First-principles data

Sc4ZrAl [Cmmm] | r²SCAN | magnetic moment per atom: 0.00 Bohr magnetons per atom
Sc2MnGaC [P4/mmm] | r²SCAN | magnetic moment per atom: 0.00 Bohr magnetons per atom
GdWO$_{4}$I [C2/m, #12] | r²SCAN | magnetic moment per atom: 1.00 Bohr magnetons per atom
La$_{3}$Co [Pnma, #62] | r²SCAN | magnetic moment per atom: 0.11 Bohr magnetons per atom
Ba$_{2}$Rh$_{3}$Bi$_{4}$ [Fmmm, #69] | r2SCAN+rVV10 | magnetic moment per atom: 0.09 Bohr magnetons per atom
K$_{2}$BaOsO$_{5}$ [Immm, #71] | r²SCAN | magnetic moment per atom: 0.00 Bohr magnetons per atom
NaPuSnCl6 [P-31c] | r2SCAN+rVV10 | magnetic moment per atom: 0.56 Bohr magnetons per atom
Zr$_{2}$Mn$_{2}$Si$_{2}$C [C2/m, #12] | r²SCAN | magnetic moment per atom: 0.00 Bohr magnetons per atom
Y$_{8}$RuAu$_{2}$ [C2/m, #12] | r²SCAN | magnetic moment per atom: 0.05 Bohr magnetons per atom
Cs$_{2}$MnI$_{2}$Cl$_{2}$ [C2/m, #12] | r2SCAN+U+rVV10 | magnetic moment per atom: 0.00 Bohr magnetons per atom
Co$_{2}$HfIn [Fm$\bar{3}$m, #225] | r²SCAN | magnetic moment per atom: 0.00 Bohr magnetons per atom
Ra2La2Cu2Ti2O11 [P4/mmm] | r²SCAN | magnetic moment per atom: 0.00 Bohr magnetons per atom
Zr2Ru4Ga3 [C2/m] | r²SCAN | magnetic moment per atom: 0.04 Bohr magnetons per atom
FeCo$_{4}$Ni$_{7}$ [P$\bar{1}$, #2] | r²SCAN | magnetic moment per atom: 1.28 Bohr magnetons per atom
Na$_{2}$AgOsCl$_{8}$ [P2/m, #10] | r2SCAN+rVV10 | magnetic moment per atom: 0.00 Bohr magnetons per atom
EuIr$_{2}$Ga$_{8}$ [Pbam, #55] | r²SCAN | magnetic moment per atom: 0.00 Bohr magnetons per atom
CrS2 [Fd-3m] | r²SCAN | magnetic moment per atom: 0.70 Bohr magnetons per atom
BaIn(AsO4)2 [C2/m] | r²SCAN | magnetic moment per atom: 0.08 Bohr magnetons per atom
K$_{2}$CeScTe$_{4}$ [P2/m, #10] | r2SCAN+rVV10 | magnetic moment per atom: 0.00 Bohr magnetons per atom
Cr$_{2}$NiIr$_{8}$ [C2/m, #12] | r²SCAN | magnetic moment per atom: 0.00 Bohr magnetons per atom
PtIrO$_{4}$ [P2/m, #10] | r²SCAN | magnetic moment per atom: 0.00 Bohr magnetons per atom
CaCoGa$_{3}$ [I4mm, #107] | r²SCAN | magnetic moment per atom: 0.00 Bohr magnetons per atom
CaLaNi$_{10}$ [Pmmm, #47] | r²SCAN | magnetic moment per atom: 0.35 Bohr magnetons per atom
β-copper(II) diphosphate | r2SCAN+U | magnetic moment per atom: 0.00 Bohr magnetons per atom
W6Co6C [Fd-3m] | r²SCAN | magnetic moment per atom: 0.74 Bohr magnetons per atom
ScTiZn$_{2}$ [Fm$\bar{3}$m, #225] | r²SCAN | magnetic moment per atom: 0.00 Bohr magnetons per atom
Rb$_{3}$AgCo$_{2}$Cl$_{8}$ [P$\bar{3}$m1, #164] | r2SCAN+U+rVV10 | magnetic moment per atom: 0.00 Bohr magnetons per atom
K$_{3}$AgMg$_{2}$F$_{9}$ [C2/m, #12] | r²SCAN | magnetic moment per atom: 0.00 Bohr magnetons per atom
Zr3CoIr [C2/m] | r²SCAN | magnetic moment per atom: 0.05 Bohr magnetons per atom
Cr2MnSnN [P4/mmm] | r²SCAN | magnetic moment per atom: 0.00 Bohr magnetons per atom
chromic fluoride [Pnma, #62] | r2SCAN+U | magnetic moment per atom: 0.00 Bohr magnetons per atom
Ba₂RhTiO₆ [Fm-3m] | r²SCAN | magnetic moment per atom: 0.10 Bohr magnetons per atom